Simulation summary

With r2SCAN meta-GGA, we obtain for Ti₂MoRh₉ [#123] a ΔH_f of -0.54 eV atom⁻¹.
With r2SCAN meta-GGA, we obtain for Ca₃Y₃AgS₈ [#166] a V_zz at the Ag nucleus of 1.68 ×10²¹ V/m², an asymmetry parameter η of the Ag EFG tensor of 0.00, a V_zz at the Ca nucleus of 1.20 ×10²¹ V/m², an asymmetry parameter η of the Ca EFG tensor of 0.14, a Ca quadrupolar coupling constant C_Q (absolute value) of 1.18 MHz and a highest Ca NQR frequency of 0.252 MHz.